DFT results

Within rev-vdW-DF2, a 2D sheet of VSe₂ in P-3m1 (2 monolayers) (remark: not the ground state) is found to have a total magnetic moment per atom of 0.08 μB/atom.
The (010) surface of Fe5Ni in Cmmm (5.9 Å film) was studied in GGA-PBEsol, where its total magnetic moment per atom equals 2.27 μB/atom.
Within GGA-PBEsol, Fe₄Co(1 1 0) in I4/m (t_film = 13.3 Å) is found to have a total magnetic moment per atom of 2.43 μB/atom.
Within LDA, a sheet of VAsBr in P3m1 (3 layers) is found to have a total magnetic moment per atom of 0.03 μB/atom.
Within GGA-PBEsol, Co2Si in Pnma is found to have a total magnetic moment per atom of 0.15 μB/atom.
Within WC, a (0001) film of Fe3Ni2 (about 8 Å thick ({111} on the underlying cubic axes), with Ru for the outermost Fe) is found to have a total magnetic moment per atom of 1.75 μB/atom.
Within r²SCAN, Co₂RhIr in Pmm2 is found to have a total magnetic moment per atom of 1.46 μB/atom.
Within RPBE, the (001) surface of CeTe in Fm-3m (6.2 Å film) is found to have a total magnetic moment per atom of 0.58 μB/atom.
Within GGA-PBE, L10 NiFe(1 1 0) in P4/mmm (t_film = 7.0 Å) is found to have a total magnetic moment per atom of 1.68 μB/atom.
Within GGA-PBEsol, the (110) surface of EuO in Fm-3m (5.3 Å film) is found to have a total magnetic moment per atom of 3.49 μB/atom.
TaTi3 in Fm-3m was studied in LDA, where its total magnetic moment per atom equals 0.00 μB/atom.
Within GGA-PBE, the (100) surface of tetragonal Fe2As in P4/nmm (3.7 Å film) is found to have a total magnetic moment per atom of 1.62 μB/atom.
The (110) surface of CoPd2Ni in Pmm2 (6.4 Å film) was studied in GGA-PBEsol, where its total magnetic moment per atom equals 0.85 μB/atom.
MnAlO₂Cl₂ in Pmm2 was studied in LDA+U, where its total magnetic moment per atom equals 0.67 μB/atom.
Cd3CoSe2S2 in Amm2 was studied in HSE, where its total magnetic moment per atom equals 0.38 μB/atom.
Within GGA-PBEsol, Co₅Os in R32 is found to have a total magnetic moment per atom of 0.83 μB/atom.
Within LDA, a 2D sheet of CoNiBr₄ in C2/m (2 monolayers) is found to have a total magnetic moment per atom of 0.78 μB/atom.
MnFe₂Ni(1 1 0) in Pmmm (t_film = 4.1 Å) was studied in GGA-PBEsol, where its total magnetic moment per atom equals 2.51 μB/atom.
delafossite PdCoO₂(11-20) (t_film = 7.0 Å) was studied in GGA-PBEsol, where its total magnetic moment per atom equals 0.18 μB/atom.
Within GGA-PBE, CrCdSTe in P3m1 is found to have a total magnetic moment per atom of 0.88 μB/atom.
Within LDA, TiIrO₃ in R3c is found to have a total magnetic moment per atom of 0.00 μB/atom.
Within GGA-PBEsol, a (101) thin film of BaMn₂P₂ (thickness ~7 Å, As replacing the outermost P atoms) is found to have a total magnetic moment per atom of 0.88 μB/atom.
Within HSE, Ba₂NbRuO₆ in Fm-3m is found to have a total magnetic moment per atom of 0.10 μB/atom.
Within RPBE, CdCoF₄(0 1 0) in Cmmm (t_film = 13.9 Å) is found to have a total magnetic moment per atom of 0.50 μB/atom.
Within vdW-DF2, Mn₂CoPd(1 1 0) in P4/mmm (t_film = 6.2 Å) is found to have a total magnetic moment per atom of 2.22 μB/atom.
dhcp Co(0001) (t_film = 13.9 Å) was studied in GGA-PBE, where its total magnetic moment per atom equals 1.60 μB/atom.
TiTaO4 in P21/c was studied in GGA-PBE, where its total magnetic moment per atom equals 0.16 μB/atom.
A 2D sheet of HfVS₄ in P2/m (2 monolayers) was studied in LDA, where its total magnetic moment per atom equals 0.12 μB/atom.
ordered FeGe₀.₅Si₀.₅(1 0 0) in P2₁ (t_film = 13.7 Å) was studied in GGA-PBE, where its total magnetic moment per atom equals 0.58 μB/atom.
AgCrTe₂ in R3m was studied in LDA, where its total magnetic moment per atom equals 0.76 μB/atom.
BaSrTiVO₆ in Pmmm was studied in WC (remark: doubtful: the smearing may have much effect on the result), where its total magnetic moment per atom equals 0.09 μB/atom.
Within GGA-PBEsol, fcc Ni(0 0 1) (t_film = 5.2 Å) is found to have a total magnetic moment per atom of 0.71 μB/atom.